First-principles data

InTaS2Se2 (space group Pm), (100) biaxial strain, ε = +0.5% by PBE+D3(BJ) -> longest distance from Ta to its first shell of neighbours 2.690 Å, strain normal to the (100) plane -0.125 %
Ta2WMoSe8 (space group Pmm2), +3.6% biaxial strain in the (010) plane by PBE+D3(BJ) -> longest distance from Ta to its first shell of neighbours 2.616 Å, strain normal to the (010) plane -1.420 %